disodium metasilicate in Cmc2_1, no. 36 / r2SCAN meta-GGA (remark: without LO-TO splitting) / maximum zone-center phonon frequency (no LO-TO splitting): 1022 cm⁻¹
Li2MoO3(TeO3) in P21/c, at 300 K / r2SCAN meta-GGA / median mean free path of heat-carrying phonons: 20 nm / thermal-conductivity-weighted median phonon group velocity: 2.5 km/s / median relaxation time of heat-carrying phonons: 6.9 ps
PdAg2 in C2/m / r2SCAN meta-GGA / resistivity ρ at 300 K: 2.0 uOhm cm
Pd9Si2 in Pnma, no. 62, at 300 K / r2SCAN meta-GGA / ω at 50% κ_ph accumulation: 42 cm⁻¹ / ω at 90% κ_ph accumulation: 111 cm⁻¹
In5AgO8 in F-43m, no. 216, at 300 K / r2SCAN meta-GGA / median mean free path of heat-carrying phonons: 5.1 nm / thermal-conductivity-weighted median phonon group velocity: 2.0 km/s / median relaxation time of heat-carrying phonons: 3.0 ps
CrZn2MgN4 in Pmn2_1, no. 31 / r2SCAN meta-GGA (remark: without LO-TO splitting) / maximum zone-center phonon frequency (no LO-TO splitting): 854 cm⁻¹
BiSrO3 in R-3c, no. 167 / r2SCAN + spin-orbit coupling (remark: The undoped crystal's own electrons and holes change the coefficient by 10 μV/K or more up to 10²¹ per cm³ at 300 K, up to 10²¹ at 600 K and up to 10²¹ at 900 K, and the second set's often at heavier doping and lower temperature too. Those values hang on the overlap, and on giving electrons and holes the same relaxation time. r2SCAN can close a real gap. HSE06 gives these bands no gap) / Seebeck coefficient S of the undoped material at 300 K: 5 uV/K / Seebeck coefficient S of the undoped material at 600 K: 7 uV/K / Seebeck coefficient S of the undoped material at 900 K: 6 uV/K
PdCa4O6 in R-3c, no. 167, electron transport / HSE06 + spin-orbit coupling / (S²σ/τ)_max at T = 300 K: 17 ×10¹⁰ W/(m K² s) / (S²σ/τ)_max at T = 600 K: 33 ×10¹⁰ W/(m K² s) / (S²σ/τ)_max at T = 900 K: 39 ×10¹⁰ W/(m K² s)
Cd2Na14O9 in P-3, no. 147 / r2SCAN meta-GGA / one-dimensional rms displacement of Na atoms at 0 K: 0.064 Å / one-dimensional rms displacement of Cd atoms at 0 K: 0.039 Å / one-dimensional rms displacement of O atoms at 0 K: 0.063 Å
HfZrSeS5 in Pm, at 300 K / r2SCAN+rVV10 / lattice thermal conductivity along the a axis within a single 100 nm grain: 5.3 W/(m K) / lattice thermal conductivity along the b axis within a single 100 nm grain: 9.5 W/(m K) / single-grain lattice thermal conductivity κ_l (c axis, 100 nm grain): 0.65 W/(m K)
Bi5MgLa3 in P6_3/mcm, no. 193 / r2SCAN+rVV10 / mean La on-site force constant: 74 N/m / mean Mg on-site force constant: 45 N/m / mean Bi on-site force constant: 67 N/m
indium orthoniobate in Pnc2, no. 30 / r2SCAN meta-GGA / maximum phonon frequency: 837 cm⁻¹ / first moment of the normalized phonon density of states: 364 cm⁻¹ / first-moment Debye temperature: 699 K / maximum phonon gap width Δω_max: 0 cm⁻¹ / zero-point energy: 67.8 meV per atom / gravimetric heat capacity at constant volume (298 K): 0.418 kJ/(kg K)
Ti4GeSi7 in P-1, no. 2 / DFT (PBEsol) / resistivity ρ at 300 K: 19.0 uOhm cm
CdHgSeS in R3m, no. 160 / r2SCAN + spin-orbit coupling (remark: The undoped crystal's own electrons and holes change the coefficient by 10 μV/K or more up to 10¹⁸ per cm³ at 300 K, up to 10¹⁹ at 600 K and up to 10²⁰ at 900 K, and the second set's often at heavier doping and lower temperature too. Those values, of which some even have their sign reversed, hang on the gap, and on giving electrons and holes the same relaxation time. r2SCAN usually makes a gap too narrow. HSE06 gives these bands a gap of 0.58 eV) / n_i at 300 K: 1e+17 cm⁻³ / n_i at 600 K: 1.4e+18 cm⁻³ / n_i at 900 K: 4.9e+18 cm⁻³
TiCaF5 in C2/c, no. 15, at 300 K / r2SCAN+U / ω at 50% κ_ph accumulation: 91 cm⁻¹ / ω at 90% κ_ph accumulation: 389 cm⁻¹
beta-molybdenum digermanide, at 300 K / r2SCAN meta-GGA (remark: metallic, and in good metals electrons carry most of the heat; the lattice part leaves out scattering by electrons, so may be too high) / Wiedemann–Franz estimate of κ_e at T = 300 K: 27 W/(m K) / κ_L along a: 23 W/(m K) / κ_ph ∥ b: 23 W/(m K) / lattice thermal conductivity along the c axis: 18 W/(m K)
AcSI in R-3m, at 600 K / r2SCAN+rVV10 / phonon thermal conductivity: 1.3 W/(m K) / monoisotopic lattice thermal conductivity: 1.3 W/(m K) / phonon thermal conductivity for a grain size of 100 nm: 1.1 W/(m K) / thermal diffusivity of the lattice: 1.2 mm²/s / constant-volume heat capacity: 1.08 MJ/(m³ K) / heat-capacity-weighted relative anharmonic linewidth (% of phonon frequency): 2.6
yttrium indate in R-3c, no. 167, electron transport / r2SCAN + spin-orbit coupling / Seebeck coefficient (1e+18 cm⁻³ doping, 900 K): -533 uV/K / Seebeck coefficient (1e+19 cm⁻³ doping, 900 K): -336 uV/K / Seebeck coefficient (1e+20 cm⁻³ doping, 900 K): -155 uV/K
HgInAsSe in R3m / r2SCAN + spin-orbit coupling (remark: The undoped crystal's own electrons and holes change the coefficient by 10 μV/K or more up to 10¹⁹ per cm³ at 300 K, up to 10¹⁹ at 600 K and up to 10²⁰ at 900 K, and the second set's often at heavier doping and lower temperature too. Those values, of which some even have their sign reversed, hang on the gap, and on giving electrons and holes the same relaxation time. r2SCAN can close a real gap) / undoped thermopower S at 300 K with relaxation time inversely proportional to the DOS: -101 uV/K / undoped thermopower S at 600 K with relaxation time inversely proportional to the DOS: -72 uV/K / undoped thermopower S at 900 K with relaxation time inversely proportional to the DOS: -58 uV/K
ZrCa2Si4O12 in P2_1/m, no. 11, positive charge carriers (holes) / HSE06 + spin-orbit coupling / Seebeck coefficient (1e+18 cm⁻³ doping, 600 K): 760 uV/K / Seebeck coefficient (1e+19 cm⁻³ doping, 600 K): 562 uV/K / Seebeck coefficient (1e+20 cm⁻³ doping, 600 K): 364 uV/K / Seebeck coefficient (1e+21 cm⁻³ doping, 600 K): 169 uV/K
RhLaCa3O6 in R-3c, no. 167 / r2SCAN meta-GGA / phonon free energy at 50 K: 54 meV per atom / phonon free energy at 100 K: 52 meV per atom / phonon free energy at 200 K: 41 meV per atom / phonon free energy at 298 K: 22 meV per atom / phonon free energy at 600 K: -75 meV per atom / phonon free energy at 1000 K: -262 meV per atom
BaSr2Y6O12 in P-6 / r2SCAN meta-GGA / maximum phonon frequency: 618 cm⁻¹ / highest Γ-point LO phonon wavenumber: 614 cm⁻¹ / first moment of the normalized phonon density of states: 283 cm⁻¹ / first-moment Debye temperature: 542 K / maximum phonon gap width Δω_max: 26 cm⁻¹ / zero-point energy: 52.6 meV per atom
PbRbPS4 in P2_12_12_1, no. 19 / r2SCAN+rVV10 (remark: without LO-TO splitting) / maximum zone-center phonon frequency (no LO-TO splitting): 572 cm⁻¹
Al2CaC2 in P-3m1, no. 164 / r2SCAN meta-GGA / atomic volume: 13.0 Å³/atom